First-principles data

binary-encounter-Bethe (BEB) theory on Hartree-Fock orbitals with an ωB97M-V threshold run on gaseous YH(OEt)2, name: diethoxohydridoyttrium (remark: not checked against measurements; Hartree-Fock's electronic state may differ from DFT's) finished: peak total electron-impact ionization cross section = 18.3 Å², electron energy at the peak of the ionization cross section = 78 eV
binary-encounter-Bethe (BEB) theory on Hartree-Fock orbitals with an ωB97M-V threshold run on gaseous TeS, name: tellurium monosulfide (remark: not checked against measurements) finished: peak total electron-impact ionization cross section = 9.17 Å², electron energy at the peak of the ionization cross section = 53 eV
binary-encounter-Bethe (BEB) theory on Hartree-Fock orbitals with an ωB97M-V threshold run on gaseous TeH(OEt), name: ethoxohydridotellurium (remark: not checked against measurements) finished: peak total electron-impact ionization cross section = 11.9 Å², electron energy at the peak of the ionization cross section = 70 eV
binary-encounter-Bethe (BEB) theory on Hartree-Fock orbitals with an ωB97M-V threshold run on gaseous AsF2Br, name: bromodifluoroarsine (remark: not checked against measurements) finished: peak total electron-impact ionization cross section = 8.29 Å², electron energy at the peak of the ionization cross section = 82 eV
binary-encounter-Bethe (BEB) theory on Hartree-Fock orbitals with an ωB97M-V threshold run on gaseous AlH2(NEtMe), name: (ethylmethylamido)dihydridoaluminium (remark: not checked against measurements) finished: peak total electron-impact ionization cross section = 14.1 Å², electron energy at the peak of the ionization cross section = 70 eV
binary-encounter-Bethe (BEB) theory on Hartree-Fock orbitals with an ωB97M-V threshold run on gaseous GeF4(NCMe), name: (acetonitrile)tetrafluorogermanium (remark: not checked against measurements) finished: peak total electron-impact ionization cross section = 11.4 Å², electron energy at the peak of the ionization cross section = 104 eV
binary-encounter-Bethe (BEB) theory on Hartree-Fock orbitals with an ωB97M-V threshold run on gaseous Au(NH3), name: amminegold (remark: not checked against measurements; Hartree-Fock's electronic state may differ from DFT's) finished: peak total electron-impact ionization cross section = 9.96 Å², electron energy at the peak of the ionization cross section = 71 eV
binary-encounter-Bethe (BEB) theory on Hartree-Fock orbitals with an ωB97M-V threshold run on gaseous SiCl(OMe), name: chloro(methoxo)silicon (remark: not checked against measurements) finished: peak total electron-impact ionization cross section = 10.2 Å², electron energy at the peak of the ionization cross section = 73 eV
binary-encounter-Bethe (BEB) theory on Hartree-Fock orbitals with an ωB97M-V threshold run on gaseous SnI2, name: tin diiodide (remark: not checked against measurements) finished: peak total electron-impact ionization cross section = 15.1 Å², electron energy at the peak of the ionization cross section = 50 eV
binary-encounter-Bethe (BEB) theory on Hartree-Fock orbitals with an ωB97M-V threshold run on gaseous Si(OMe)3(OPh), name: trimethoxy(phenoxy)silane (remark: not checked against measurements) finished: peak total electron-impact ionization cross section = 27.9 Å², electron energy at the peak of the ionization cross section = 82 eV
binary-encounter-Bethe (BEB) theory on Hartree-Fock orbitals with an ωB97M-V threshold run on gaseous MoMe(CO)2, name: dicarbonyl(methyl)molybdenum (remark: not checked against measurements; Hartree-Fock's electronic state may differ from DFT's) finished: peak total electron-impact ionization cross section = 14.4 Å², electron energy at the peak of the ionization cross section = 78 eV
binary-encounter-Bethe (BEB) theory on Hartree-Fock orbitals with an ωB97M-V threshold run on gaseous c-C4HF7, name: heptafluorocyclobutane (remark: its ionization threshold is unsure) finished: peak total electron-impact ionization cross section = 11.9 Å²
binary-encounter-Bethe (BEB) theory on Hartree-Fock orbitals with an ωB97M-V threshold run on gaseous SnF2Cl2, name: dichlorodifluorotin finished: peak total electron-impact ionization cross section = 9.98 Å²
binary-encounter-Bethe (BEB) theory on Hartree-Fock orbitals with an ωB97M-V threshold run on gaseous Ti(MeCp)Br3, name: tribromo(methylcyclopentadienyl)titanium (remark: not checked against measurements; Hartree-Fock's electronic state may differ from DFT's) finished: peak total electron-impact ionization cross section = 27.1 Å², electron energy at the peak of the ionization cross section = 70 eV
binary-encounter-Bethe (BEB) theory on Hartree-Fock orbitals with an ωB97M-V threshold run on gaseous NbF, name: niobium monofluoride (remark: not checked against measurements; Hartree-Fock's electronic state may differ from DFT's) finished: peak total electron-impact ionization cross section = 6.44 Å², electron energy at the peak of the ionization cross section = 70 eV
binary-encounter-Bethe (BEB) theory on Hartree-Fock orbitals with an ωB97M-V threshold run on gaseous GaCl(NEtMe), name: chloro(ethylmethylamido)gallium (remark: not checked against measurements) finished: peak total electron-impact ionization cross section = 16.1 Å², electron energy at the peak of the ionization cross section = 74 eV
binary-encounter-Bethe (BEB) theory on Hartree-Fock orbitals with an ωB97M-V threshold run on gaseous PCl2(OtBu), name: (tert-butoxy)dichlorophosphine (remark: not checked against measurements) finished: peak total electron-impact ionization cross section = 20.2 Å², electron energy at the peak of the ionization cross section = 76 eV
binary-encounter-Bethe (BEB) theory on Hartree-Fock orbitals with an ωB97M-V threshold run on gaseous ZrCl3Br, name: bromotrichlorozirconium (remark: not checked against measurements; Hartree-Fock's electronic state may differ from DFT's) finished: peak total electron-impact ionization cross section = 16.1 Å², electron energy at the peak of the ionization cross section = 70 eV
binary-encounter-Bethe (BEB) theory on Hartree-Fock orbitals with an ωB97M-V threshold run on gaseous SnH3(NEt2), name: (diethylamido)trihydridotin (remark: not checked against measurements) finished: peak total electron-impact ionization cross section = 18.0 Å², electron energy at the peak of the ionization cross section = 70 eV
binary-encounter-Bethe (BEB) theory on Hartree-Fock orbitals with an ωB97M-V threshold run on gaseous Sn(SiH3), name: (silyl)tin (remark: not checked against measurements) finished: peak total electron-impact ionization cross section = 10.0 Å², electron energy at the peak of the ionization cross section = 48 eV
binary-encounter-Bethe (BEB) theory on Hartree-Fock orbitals with an ωB97M-V threshold run on gaseous Ru(EtCp)Me, name: (ethylcyclopentadienyl)(methyl)ruthenium (remark: not checked against measurements; Hartree-Fock's electronic state may differ from DFT's) finished: peak total electron-impact ionization cross section = 25.1 Å², electron energy at the peak of the ionization cross section = 74 eV
binary-encounter-Bethe (BEB) theory on Hartree-Fock orbitals with an ωB97M-V threshold run on gaseous iPrOH, name: isopropanol finished: peak total electron-impact ionization cross section = 9.70 Å²
binary-encounter-Bethe (BEB) theory on Hartree-Fock orbitals with an ωB97M-V threshold run on gaseous Ga(OMe), name: methoxogallium (remark: not checked against measurements) finished: peak total electron-impact ionization cross section = 7.52 Å², electron energy at the peak of the ionization cross section = 79 eV
binary-encounter-Bethe (BEB) theory on Hartree-Fock orbitals with an ωB97M-V threshold run on gaseous Mo(allyl)(CO)2, name: (allyl)dicarbonylmolybdenum (remark: not checked against measurements; Hartree-Fock's electronic state may differ from DFT's; a ground state's spin is unsure) finished: peak total electron-impact ionization cross section = 18.2 Å², electron energy at the peak of the ionization cross section = 78 eV
binary-encounter-Bethe (BEB) theory on Hartree-Fock orbitals with an ωB97M-V threshold run on gaseous GaCl(PH3), name: chloro(phosphine)gallium (remark: not checked against measurements) finished: peak total electron-impact ionization cross section = 11.4 Å², electron energy at the peak of the ionization cross section = 64 eV
binary-encounter-Bethe (BEB) theory on Hartree-Fock orbitals with an ωB97M-V threshold run on gaseous SnMe(OMe)3, name: trimethoxo(methyl)tin (remark: not checked against measurements) finished: peak total electron-impact ionization cross section = 19.4 Å², electron energy at the peak of the ionization cross section = 81 eV
binary-encounter-Bethe (BEB) theory on Hartree-Fock orbitals with an ωB97M-V threshold run on gaseous Mo(PhEt)2, name: bis(ethylbenzene)molybdenum (remark: not checked against measurements; Hartree-Fock's electronic state may differ from DFT's) finished: peak total electron-impact ionization cross section = 46.1 Å², electron energy at the peak of the ionization cross section = 69 eV
binary-encounter-Bethe (BEB) theory on Hartree-Fock orbitals with an ωB97M-V threshold run on gaseous ZrCp2Cl, name: chlorobis(cyclopentadienyl)zirconium (remark: not checked against measurements; Hartree-Fock's electronic state may differ from DFT's) finished: peak total electron-impact ionization cross section = 29.1 Å², electron energy at the peak of the ionization cross section = 72 eV
binary-encounter-Bethe (BEB) theory on Hartree-Fock orbitals with an ωB97M-V threshold run on gaseous V(O)Me, name: methyloxovanadium (remark: not checked against measurements; Hartree-Fock's electronic state may differ from DFT's) finished: peak total electron-impact ionization cross section = 8.35 Å², electron energy at the peak of the ionization cross section = 80 eV
binary-encounter-Bethe (BEB) theory on Hartree-Fock orbitals with an ωB97M-V threshold run on gaseous SiHFI2, name: fluorodiiodosilane (remark: not checked against measurements) finished: peak total electron-impact ionization cross section = 13.5 Å², electron energy at the peak of the ionization cross section = 61 eV
binary-encounter-Bethe (BEB) theory on Hartree-Fock orbitals with an ωB97M-V threshold run on gaseous Mo(NtBu)2Me, name: bis(tert-butylimido)(methyl)molybdenum (remark: not checked against measurements; Hartree-Fock's electronic state may differ from DFT's) finished: peak total electron-impact ionization cross section = 32.3 Å², electron energy at the peak of the ionization cross section = 76 eV
binary-encounter-Bethe (BEB) theory on Hartree-Fock orbitals with an ωB97M-V threshold run on gaseous OsH3, name: osmium trihydride (remark: not checked against measurements; Hartree-Fock's electronic state may differ from DFT's) finished: peak total electron-impact ionization cross section = 7.82 Å², electron energy at the peak of the ionization cross section = 66 eV